First-principles data

amorphous HfO2 with 6.7 OH per nm², reaction O-[C3H9Si]* + HfCpCl3 → O-Hf(C5H5)Cl2* + [C3H9Si]Cl (HfCpCl3 = trichloro(cyclopentadienyl)hafnium) at a full inhibitor layer of (dimethylamino)trimethylsilane (bound by SiMe3(NMe2) + H* → SiC3H9* + C2H7N; 2.5 per nm²), 1.19 nm² cell | rev-vdW-DF2//r2SCAN+rVV10 (remark: not checked against measurements; one patch of a glass that a learned potential made) | ΔETS (vs. separated reactants): 1.80 eV | surface reaction barrier starting from the adsorbed state: 2.44 eV | E(adsorbed products) − E(separated reactants): -0.29 eV | ΔE_rxn (separated reactants → separated products): 0.16 eV
clean (110) surface of tungsten, reaction SiH3(NiPr2) → SiH3* + NiPr2* (SiH3(NiPr2) = (diisopropylamino)silane) at a full inhibitor layer of butanethiol (bound by BuSH → C4H9S* + ½ H2; 6.1 per nm²), 1.48 nm² slab cell, gas phase at 10 Pa | transition-state theory on r2SCAN+rVV10 (remark: not checked against measurements; from a constrained structure, not a true saddle; the final products' energy is unknown; the inhibitors move aside, over an unknown barrier; with estimated vibrations) | log10(r_net / s⁻¹) per site at 150 °C, competing reactions neglected: -78.8 | log10(r_net / s⁻¹) per site at 250 °C, competing reactions neglected: -64.1 | log10(r_net / s⁻¹) per site at 350 °C, competing reactions neglected: -54.0